Computed values

With r²SCAN, we obtain for tetragonal SbV2 (I4/mmm) a calculated density of 6.79 g cm⁻³, a decomposition energy (negative if stable) of 0 meV per atom, an atomization energy per atom of 4.24 eV per atom and a total density of states (TDOS) at EF of 0.38 per eV per atom.
Calculations on monoclinic Bi4InS7 (Cm) with r2SCAN+rVV10 yield a calculated density of 6.58 g cm⁻³, a decomposition energy (negative if stable) of 76 meV per atom, an atomization energy per atom of 3.30 eV per atom and a total density of states (TDOS) at EF of 0.38 per eV per atom.